2H-molybdenum disulfide, F_S–O_S pair, 2H polytype, at the measured lattice, charge +1, C3v symmetry / r2SCAN meta-GGA / mean separation of the defect's oxygen atom from 3 neighbouring molybdenum atoms: 2.036 Å / mean separation of the defect's fluorine atom from 3 neighbouring molybdenum atoms: 2.213 Å / net integrated spin magnetization: 0 Bohr magnetons